crystal	space group	functional	remark	bulk over shear modulus	longitudinal sound speed [km/s]	transverse sound speed [km/s]	mean sound speed [km/s]	Debye temperature [K]	minimum lattice thermal conductivity [W/(m K)]
Ag2O7Pt2	#227	DFT (r2SCAN)	metallic, and in good metals electrons carry most of the heat	2.22	5.59	2.97	3.32	437	1.3
Fe6Ga6Sc	#71	DFT (r2SCAN)	metallic, and in good metals electrons carry most of the heat	1.84	5.60	3.14	3.50	434	1.1